Computed values

We ran r2SCAN on a Si dangling bond (backed by three Si) near the interface of HfSiO4 on Si(001) (0.5 Å into the Si from interface 2, the lower (001) face of Si against HfSiO4, total charge 0, reaction: Si-H + H2O → Si-OH + H2) (remark: one path at one site in one model; only H's modes are counted; not checked against measurements) and found that its ZPE(TS) − ZPE(initial state), H isotope is -0.173 eV, its ZPE(TS) − ZPE(initial state), D isotope is -0.123 eV, its ΔE$_{ZPE}$,rev (H) is -0.017 eV, its zero-point contribution to the barrier of the back reaction with deuterium is -0.012 eV, its ZPE correction to the reaction energy (H) is -0.156 eV and its zero-point vibrational energy (ZPVE) correction to the energy of reaction, deuterium case is -0.110 eV. We ran HSE06 (partly with r2SCAN force constants) + T-matrix and Boltzmann transport on an Al dopant on a Si site (Al$_{\mathrm{Si}}$) in β-trisilicon tetranitride [P6$_{3}$/m] (neutral charge state, 1 unpaired electron, defect concentration 1 × 10²⁰ cm⁻³) (remark: the same calculation in r2SCAN missed its lab check; leaves out scattering by the defect's spin or reorientation; this method makes the pure crystal's conductivity far too high) and found that its average defect scattering rate of 2 THz phonons from mass contrast alone is 0.00020 ns⁻¹, its average defect scattering rate of 3 THz phonons from mass contrast alone is 0.0014 ns⁻¹, its average defect scattering rate of 4 THz phonons from mass contrast alone is 0.0034 ns⁻¹, its average defect scattering rate of 6 THz phonons from mass contrast alone is 0.023 ns⁻¹, its average defect scattering rate of 8 THz phonons from mass contrast alone is 0.086 ns⁻¹ and its average defect scattering rate of 12 THz phonons from mass contrast alone is 0.12 ns⁻¹. When Ar bound to the Ru vacancy in RuO$_{2}$ (ruthenia) [P4$_{2}$/mnm] is calculated with PBEsol on rescaled r2SCAN geometries (remark: not checked against measurements; run without spin, though r2SCAN would give the crystal moments; the small cell strains the interstitial, raising its energy), the log₁₀(N$_{vac}$/N$_{host}$) for a trapped Ar fraction of 0.5 at T = 100 °C is -65.1, the log₁₀(N$_{vac}$/N$_{host}$) for a trapped Ar fraction of 0.5 at T = 400 °C is -36.1 and the log₁₀(N$_{vac}$/N$_{host}$) for a trapped Ar fraction of 0.5 at T = 800 °C is -22.6. When the reaction Si2Cl6* → SiCl2SiCl3* + Cl* on Si-terminated CoSi2(111) precovered with 5.4 CH2CHCH2 per nm² (1.12 nm² cell) is calculated with RPBE//rev-vdW-DF2 (remark: the barrier may be too high, as the path starts above the reactants' lowest state; the surface itself rearranges; the layer rearranges into a higher form than its reference, and a lower one may exist; the barrier may be too low, as DFT didn't follow the whole path), the transition-state energy relative to the gas-phase reactant is 2.09 eV.